With PBEsol, we obtain for TmBi₂O₄Br [P4/mmm, tetragonal] ((001) plane strained biaxially by +1.5%) a lattice strain perpendicular to the (001) planes of -1.219 %. With r2SCAN, we obtain for Co₃PtNi₂ [P3m1, trigonal] a lattice parameter a of 2.567 Å, a unit cell dimension c of 12.31 Å, a theoretical density of 11.56 g/cm^3 and an avg. NN distance rNN of 2.470 Å. With PET-OMat-S (machine-learned potential), we obtain for Ga3SeP2 [Immm] (remark: without LO-TO splitting) a highest Γ-point phonon frequency of 242 1/cm. Calculations on AcGaF₆ [R-3m, rhombohedral] (under 16 GPa pressure) with HSE06 yield a calculated Eg (direct) of 9.383 eV. Calculations on Ta₃VC₂Si₂ [Pm, monoclinic] with SOGGA yield a formation energy from the elements of -0.5 eV atom⁻¹. Calculations on MgZn₄SSe₄ [R3m, rhombohedral] with r2SCAN yield a lowest Γ-point phonon frequency excluding acoustic modes (imaginary reported as negative) of 35.14 1/cm. Calculations on HfNiSi [Pnma, orthorhombic] with LDA yield a DOS within ~0.4 eV of EF of 0.405 states/eV per atom. Calculations on KYS2 [P-3m1] with PBEsol yield a formation energy from the elements of -1.9 eV atom⁻¹.